{"formula": "uranium trisilicide (USi3)", "sg": "Pm-3m", "xc": "AM05", "net magnetic moment [μB/atom]": 0.00}
{"formula": "EuIn2As2", "sg": "P63/mmc", "xc": "revPBE", "longitudinal speed of sound [km/s]": 3.50, "transverse speed of sound [km/s]": 2.05, "Debye temperature [K]": 219}
{"formula": "Pd2MnSn", "sg": "Fm-3m", "xc": "vdW-DF2", "lattice constant a [Å]": 6.633, "measured": "a = 6.38 Å (L21, 298 K)"}
{"formula": "omeiite (OsAs2)", "sg": "Pnnm", "case": "on the r2SCAN structure", "xc": "DD-r2SCANH with spin-orbit coupling", "calculated least direct gap [eV]": 1.27}